At the DFT-HSE06 level, Mg_Si-Si_N in beta-silicon nitride (N sublattice position coordinated by 3 Si atoms, mean separation 1.74 Å, total spin magnetization 0 μB (charge state +3), 1 μB (charge state +2)) (remark: it has rearranged away from the named sites; one vibration describes it poorly; such barriers missed their lab check, and real ones can be far lower) shows a Marcus electron-capture barrier, q = +3 of 1.25 eV, a height of the crossing point above the initial-state minimum in the configuration coordinate diagram, hole capture at q = +2 of 1.19 eV and a Marcus barrier for hole capture in charge state +2 of 0.48 eV.
According to DFT-r2SCAN, Al on Hf's site in HfZrO4 (Pc) (net spin 1 μB at charge 0 and 0 μB at charge -1) (remark: the same atoms are lower as another defect; from an extrapolated curve; such barriers missed their lab check, and real ones can be far lower) has a Marcus electron-capture barrier, q = 0 of 1.94 eV.
According to HISS, a Cᵢ center in monoclinic zirconia (P2₁/c) (spin magnetic moments of 1 and 0 μB in charge states -1 and -2, respectively, metastable in charge state -2) (remark: one charge is never the lowest (negative U); the host also self-traps holes; such barriers missed their lab check, and real ones can be far lower) has a Marcus barrier for hole capture in charge state -2 of 1.91 eV.
At the HISS level, Ba_Hf-V_O in monoclinic hafnium oxide (O sublattice position coordinated by 3 Hf atoms, mean separation 2.08 Å, total spin magnetization 0 μB (charge state +2), 1 μB (charge state +1)) (remark: one charge is never the lowest (negative U); one vibration describes it poorly; the carrier changes its orbital on the way; the host also self-traps holes; from an extrapolated curve; such barriers missed their lab check, and real ones can be far lower) shows a Marcus barrier for hole capture in charge state +1 of 0.31 eV.